[DFT-HSE06] monoclinic HfO2, Cd at the Hf position, Δμi = 0 for all elements, relative to the elemental phases (remark: a hybrid suits this metal reservoir poorly; not checked against measurements): formation energy with Fermi level in mid gap = 8.26 eV, most stable charge with Fermi level in mid gap = -2 e, formation energy with Fermi level at valence band top (charge +2) = 10.36 eV, formation energy with Fermi level at valence band top (charge +1) = 10.81 eV, formation energy with Fermi level at valence band top (charge 0) = 11.53 eV, formation energy with Fermi level at valence band top (charge -2) = 13.95 eV
[rev-vdW-DF2 with HSE06 band edges] rutile (TiO2), Y at the Ti position, Δμi = 0 for all elements, relative to the elemental phases (remark: not checked against measurements): formation energy with Fermi level in mid gap = 0.62 eV, most stable charge with Fermi level in mid gap = -1 e
[rev-vdW-DF2 with HSE06 band edges] beta-Si3N4, Sn at the Si position, Δμi = 0 for all elements, relative to the elemental phases (remark: not converged with the cell's size; not checked against measurements): formation energy with Fermi level in mid gap = 4.52 eV, most stable charge with Fermi level in mid gap = 0.00 e
[r2SCAN with HSE06 band edges] Al7 In1 N8 in Cm, Ru at an interstitial site, ordered compound, μi set to the pure elements (remark: a lower state may be missing; an unsure finite-size correction; not converged with the cell's size; not checked against measurements): formation energy with Fermi level in mid gap = 5.92 eV, most stable charge with Fermi level in mid gap = 2 e
[rev-vdW-DF2 with HSE06 band edges] zinc-blende GaAs in F-43m, interstitial Ni, with the pure elements as reservoirs (remark: a lower state may be missing; not checked against measurements): formation energy with Fermi level in mid gap = 1.54 eV, most stable charge with Fermi level in mid gap = 0.00 e
[rev-vdW-DF2 with HSE06 band edges] cuprite (Cu2O), Fe at the Cu position, Δμi = 0 for all elements, relative to the elemental phases (remark: not checked against measurements): formation energy with Fermi level in mid gap = 0.59 eV, most stable charge with Fermi level in mid gap = 0.00 e
[DFT-HSE06] Mg1 O1, Au at an interstitial site, Δμi = 0 for all elements, relative to the elemental phases (remark: a lower state may be missing; not checked against measurements): formation energy with Fermi level in mid gap = 10.67 eV, most stable charge with Fermi level in mid gap = 1 e, formation energy with Fermi level at valence band top (charge +3) = 5.54 eV, formation energy with Fermi level at valence band top (charge +2) = 6.46 eV, formation energy with Fermi level at valence band top (charge +1) = 7.41 eV, formation energy with Fermi level at valence band top (charge 0) = 12.63 eV
[r2SCAN with HSE06 band edges] Hf1 O4 Zr1 in Cmmm, Cr at the Hf position, Δμi = 0 for all elements, relative to the elemental phases (remark: not checked against measurements): formation energy with Fermi level in mid gap = 4.89 eV, most stable charge with Fermi level in mid gap = -1 e
[r2SCAN with HSE06 band edges] Al7 N8 Sc1 in Cm, Be at the Sc position, ordered compound, μi set to the pure elements (remark: not checked against measurements): formation energy with Fermi level in mid gap = 1.75 eV, most stable charge with Fermi level in mid gap = -1 e
[r2SCAN with HSE06 band edges] O2 Zr1 in P42/nmc, Cd at the Zr position, Δμi = 0 for all elements, relative to the elemental phases (remark: not checked against measurements): formation energy with Fermi level in mid gap = 7.85 eV, most stable charge with Fermi level in mid gap = -2 e
[DFT-HSE06] rutile SnO2 in P42/mnm, Sr on Sn's site, with the pure elements as reservoirs (remark: not checked against measurements): formation energy with Fermi level in mid gap = 3.08 eV, most stable charge with Fermi level in mid gap = -2 e, formation energy with Fermi level at valence band top (charge +2) = 2.71 eV, formation energy with Fermi level at valence band top (charge +1) = 3.28 eV, formation energy with Fermi level at valence band top (charge -1) = 4.81 eV, formation energy with Fermi level at valence band top (charge -2) = 5.94 eV
[r2SCAN with HSE06 band edges] cubic BAs in F-43m, Cl at an interstitial site, Δμi = 0 for all elements, relative to the elemental phases (remark: a lower state may be missing; not checked against measurements): formation energy with Fermi level in mid gap = 6.45 eV, most stable charge with Fermi level in mid gap = 1 e
[DFT-HSE06] cristobalite-like GeSe2 in I-42d, Hf at the Ge position, Δμi = 0 for all elements, relative to the elemental phases (remark: a hybrid suits this metal reservoir poorly; not checked against measurements): formation energy with Fermi level in mid gap = -2.12 eV, most stable charge with Fermi level in mid gap = 0.00 e, formation energy with Fermi level at valence band top (charge 0) = -2.12 eV, formation energy with Fermi level at valence band top (charge -2) = 1.53 eV
[DFT-HSE06] 4H-SiC in P63mc, Cd at the C position, Wyckoff 2b, 4 × Si at ⟨d⟩ = 1.88 Å, all Δμ = 0 relative to the elements (remark: not checked against measurements): formation energy with Fermi level in mid gap = 9.85 eV, most stable charge with Fermi level in mid gap = 1 e, formation energy with Fermi level at valence band top (charge +4) = 5.37 eV, formation energy with Fermi level at valence band top (charge +3) = 5.85 eV, formation energy with Fermi level at valence band top (charge +2) = 6.86 eV, formation energy with Fermi level at valence band top (charge +1) = 8.28 eV
[rev-vdW-DF2 with HSE06 band edges] FeSi-type RuSi in P213, F at an interstitial site, Δμi = 0 for all elements, relative to the elemental phases (remark: an unsure finite-size correction; a lower state may be missing; not checked against measurements): formation energy with Fermi level in mid gap = 1.68 eV, most stable charge with Fermi level in mid gap = 1 e
[r2SCAN+rVV10 with HSE06 band edges] zinc-blende InP in F-43m, Cr on In's site, with the pure elements as reservoirs (remark: not checked against measurements): formation energy with Fermi level in mid gap = 1.23 eV, most stable charge with Fermi level in mid gap = 0.00 e
[rev-vdW-DF2 with HSE06 band edges] wurtzite BeO, F at an interstitial site, Δμi = 0 for all elements, relative to the elemental phases (remark: a lower state may be missing; not checked against measurements): formation energy with Fermi level in mid gap = 2.15 eV, most stable charge with Fermi level in mid gap = -1 e
[rev-vdW-DF2 with HSE06 band edges] Ge, Li at an interstitial site, Δμi = 0 for all elements, relative to the elemental phases (remark: an unsure finite-size correction; a lower state may be missing; not checked against measurements): formation energy with Fermi level in mid gap = 0.03 eV, most stable charge with Fermi level in mid gap = 1 e
[r2SCAN with HSE06 band edges] Dy2O3 in Ia-3, B on Dy's site, on the 8a site with 6 O neighbours at a mean 2.28 Å, with the pure elements as reservoirs (remark: the guest's 4f shell is frozen; not checked against measurements): formation energy with Fermi level in mid gap = 5.34 eV, most stable charge with Fermi level in mid gap = 0.00 e
[DFT-HSE06] Ga1 In1 O4 Zn1 in R3m, Na at an interstitial site, Δμi = 0 for all elements, relative to the elemental phases (remark: a lower state may be missing; not checked against measurements): formation energy with Fermi level in mid gap = -0.61 eV, most stable charge with Fermi level in mid gap = 1 e, formation energy with Fermi level at valence band top (charge +1) = -2.14 eV
[r2SCAN with HSE06 band edges] Zn2SnO4 in P4122, interstitial Cl, with the pure elements as reservoirs (remark: a lower state may be missing; not checked against measurements): formation energy with Fermi level in mid gap = 2.97 eV, most stable charge with Fermi level in mid gap = 1 e
[r2SCAN with HSE06 band edges] Si2ON2 in Cmc21, Er on Si's site, with the pure elements as reservoirs (remark: not converged with the cell's size; the guest's 4f shell is frozen; not checked against measurements): formation energy with Fermi level in mid gap = 1.20 eV, most stable charge with Fermi level in mid gap = -1 e
[rev-vdW-DF2 with HSE06 band edges] O1 Zn1, Nb at the Zn position, Δμi = 0 for all elements, relative to the elemental phases (remark: an unsure finite-size correction; not checked against measurements): formation energy with Fermi level in mid gap = -3.23 eV, most stable charge with Fermi level in mid gap = 3 e
[rev-vdW-DF2 with HSE06 band edges] alpha-As2Te3 in C2/m, Si on As's site, on the 4i site with 6 Te neighbours at a mean 2.87 Å, with the pure elements as reservoirs (remark: not checked against measurements): formation energy with Fermi level in mid gap = 0.38 eV, most stable charge with Fermi level in mid gap = 1 e
[rev-vdW-DF2 with HSE06 band edges] Al1 Sb1, Cr at an interstitial site, Δμi = 0 for all elements, relative to the elemental phases (remark: a lower state may be missing; not checked against measurements): formation energy with Fermi level in mid gap = 2.18 eV, most stable charge with Fermi level in mid gap = 1 e
[DFT-HSE06] BN in F-43m, Mg on B's site, with the pure elements as reservoirs (remark: not checked against measurements): formation energy with Fermi level in mid gap = 5.28 eV, most stable charge with Fermi level in mid gap = -1 e, formation energy with Fermi level at valence band top (charge 0) = 7.35 eV, formation energy with Fermi level at valence band top (charge -1) = 8.18 eV
[DFT-HSE06] ferroelectric LiTaO3 in R3c, Sn at the Li position, Δμi = 0 for all elements, relative to the elemental phases (remark: not checked against measurements): formation energy with Fermi level in mid gap = 1.19 eV, most stable charge with Fermi level in mid gap = 3 e, formation energy with Fermi level at valence band top (charge +3) = -7.04 eV, formation energy with Fermi level at valence band top (charge +1) = 1.11 eV
[rev-vdW-DF2 with HSE06 band edges] tetragonal PbTiO3 in P4mm, Zn at the Ti position, Δμi = 0 for all elements, relative to the elemental phases (remark: not checked against measurements): formation energy with Fermi level in mid gap = 5.38 eV, most stable charge with Fermi level in mid gap = -2 e
[DFT-HSE06] Ge4 S1 Se3 in P-1, F at the S position, ordered compound, μi set to the pure elements (remark: not checked against measurements): formation energy with Fermi level in mid gap = -1.41 eV, most stable charge with Fermi level in mid gap = 1 e, formation energy with Fermi level at valence band top (charge +1) = -2.15 eV, formation energy with Fermi level at valence band top (charge -1) = -0.11 eV
[rev-vdW-DF2 with HSE06 band edges] 2H-MoS2 in P63/mmc, Ni at an interstitial site, Δμi = 0 for all elements, relative to the elemental phases (remark: a lower state may be missing; not checked against measurements): formation energy with Fermi level in mid gap = 0.40 eV, most stable charge with Fermi level in mid gap = 0.00 e
[r2SCAN with HSE06 band edges] zinc-blende GeSi, Mn at the Ge position, Δμi = 0 for all elements, relative to the elemental phases (remark: not checked against measurements): formation energy with Fermi level in mid gap = 1.80 eV, most stable charge with Fermi level in mid gap = 0.00 e
[r2SCAN with HSE06 band edges] Al3 N4 Y1 in Cm, Zn at the Al position, ordered alloy, Wyckoff position 2a, coordinated by 4 N at an average distance of 1.96 Å, chemical potentials referenced to the elemental phases (remark: not checked against measurements): formation energy with Fermi level in mid gap = 2.85 eV, most stable charge with Fermi level in mid gap = -1 e